Calculated properties

Compound & System & Theory & Remark & Result \\
\hline
V_O with added F near the a-HfO2/a-Al2O3 interface & distance from interface 1 into the amorphous HfO2: 0.9 Å & r²SCAN & one site in one model; the defect moves or rebonds away from this site; a lower structure may be missing; not checked against measurements & E_b(F) at E_F = E_V of a-HfO2 (vs. free F atom, E_b > 0 means bound) 3.31 eV; energy required to remove the F atom to a free atom, with the Fermi level at midgap of amorphous HfO2 5.53 eV \\
O-vacancy–F complex near the interface of SiO2 on the basal polar faces of 4H-SiC & 3.1 Å into the amorphous SiO2 from interface 1, the Si face (0001) of 4H-SiC against SiO2 & HSE06 & one site in one model; not checked against measurements & dissociation energy for release of a free F atom, defect charge q = +1 in both initial and final states 6.83 eV; dissociation energy for release of a free F atom, defect charge q = 0 in both initial and final states 4.31 eV; E_b(F) (free-atom reference, E_F = E_V of 4H-SiC, positive if bound) 5.67 eV; E_b vs. free F atom (E_F = E_v + E_g/2 in 4H-SiC, > 0 if bound) 5.37 eV; F binding energy E_b (free-atom reference, positive if bound, E_F at the 4H-SiC CBM) 4.46 eV \\
Si dangling bond (backed by two Si and one Ge) with added F near the interface of nitrided SiO2 on Si0.75Ge0.25(110) strained to Si & 1.0 Å from interface 2 on the Si0.75Ge0.25 side & r²SCAN & one site in one model; the site was built around H, so may be tight; a lower structure may be missing; not checked against measurements & dissociation energy for release of a free F atom, defect charge q = 0 in both initial and final states 5.73 eV; binding energy relative to an isolated F atom (positive if bound) with the Fermi level at the valence band maximum of Si0.75Ge0.25 5.73 eV; fluorine binding energy referenced to the isolated atom (Fermi energy at the center of the Si0.75Ge0.25 bandgap, positive if favorable) 5.73 eV; F binding energy relative to the gas-phase atom (positive when bound, electron chemical potential at the Si0.75Ge0.25 CBM) 5.61 eV \\
N dangling bond (backed by two Si) with added F near the interface of Si3N4 on the polar faces of Al0.25Ga0.75N & 4.6 Å deep in a-Si3N4 on N-face Al0.25Ga0.75N (000-1), interface 2 & HSE06 & one site in one model; the site was built around H, so may be tight; a lower structure may be missing; a nearby site is lower; a lower state of another sort isn't counted; not checked against measurements & dissociation energy for release of a free F atom, defect charge q = 0 in both initial and final states 2.40 eV; fluorine binding energy referenced to the isolated atom (Fermi energy at the center of the Al0.25Ga0.75N bandgap, positive if favorable) 2.13 eV \\
regular Ge-Ge bond plus F near the nitrided-GeO2-on-Ge(001) interface & 1.1 Å from interface 2 on the Ge side & HSE06 & one site in one model; its rebonding leaves an atom further out short of a bond; not checked against measurements & dissociation energy for release of a free F atom, defect charge q = +1 in both initial and final states 4.67 eV \\
dangling bond on a Ga atom bonded to three N, with F added, near the interface of Si3N4 on the polar orientations of GaN & 0.6 Å from the Si3N4/Ga-face GaN(0001) interface (interface 1), on the GaN side & r²SCAN & one site in one model; the defect moves or rebonds away from this site; the site was built around H, so may be tight; a lower structure may be missing; the passivant also bonds to other atoms; not checked against measurements & F binding energy relative to the gas-phase atom (positive when bound, electron chemical potential at the GaN CBM) 5.60 eV \\